DFT results

## film of HfS2(0001) (P-3m1) on CuGaS2(101) (I-42d)
r²SCAN+rVV10 results
work of separation W_sep: 0.263 J m-2
shortest nearest-neighbour distance across the interface: 2.29 Å
interface dipole potential: -0.0696 eV

## HfPd/a-SiO2 interface
r²SCAN with HSE06 band edges results
remark: a learned potential made the glass; doubtful
Schottky barrier height for holes: 5.24 eV

## Ru(0001) on CaTiO3(001) (orthorhombic perovskite structure)
r²SCAN+rVV10 results
remark: this method failed a lab check: a work of adhesion's change between two substrates
work of separation W_sep: 1.41 J m-2
adhesion work (no more than twice the surface energy of the metal): 1.41 J m-2
contact angle (CA): 124 degrees

## AuCu3-type YSn3 (space group Pm-3m)
r2SCAN results
magnetic moment: 0.00 μ_B/atom

## film of ZnO(11-20) (P63mc) on ZnS(100) (F-43m)
r²SCAN+rVV10 with HSE06 band edges results
band offset VBM(film) − VBM(substrate): -0.464 eV
band offset CBM(film) − CBM(substrate): -1.35 eV
experimental value: the interface of ZnS with ZnO: valence band offset = 1.7 eV (ZnS's edge is the higher, film, 298 K, UPS), conduction band offset = 2.15 eV (ZnS's edge is the higher, film, 298 K, derived from measured valence offset and bandgap difference, UPS plus bandgaps)

## Ag(111) on ZnGa2O4(001) (spinel structure)
r²SCAN+rVV10 results
separation between the metal and substrate slabs: 1.84 Å

## TaO2(101) (P42/mnm)/Si(111) (Fd-3m) interface
r²SCAN+rVV10 with HSE06 band edges results
remark: this method failed a lab check: a barrier's change between two metals on one substrate
Schottky barrier height for electrons: 0.635 eV
Schottky barrier height for holes: 0.480 eV

## film of KBrO3(11-20) (R3m) on Ba2OTe(001) (P4/nmm)
r²SCAN+rVV10 results
work of separation W_sep: 0.350 J m-2
shortest nearest-neighbour distance across the interface: 2.86 Å
interface dipole potential: -0.118 eV